Task: estimate the AMSET without the carriers' screening of phonons (r²SCAN's bands fitted to HSE06's, with spin-orbit coupling) result for orthorhombic Hg2BeTe3 [Cmc21, No. 36].
Answer: μ_e (n = 10¹⁹ cm⁻³, 600 K, AMSET) 170 cm²/Vs

Q: What does AMSET without the carriers' screening of phonons (r²SCAN's bands fitted to HSE06's, with spin-orbit coupling) give for orthorhombic AgInTeSe [I212121, No. 24]?
A: The μ_e (n = 10¹⁹ cm⁻³, 600 K, AMSET) is 231 cm²/Vs.